Computed values

| Crystal | Space group | System | Theory | Unpaired electrons (charge +1) | Unpaired electrons (charge 0) | Unpaired electrons (charge -1) |
|---|---|---|---|---|---|---|
| LiCaYBr6 | P-31c | point defect Zr_Y | r²SCAN+rVV10 with HSE06 band edges | 0.00 | 1 | 2 |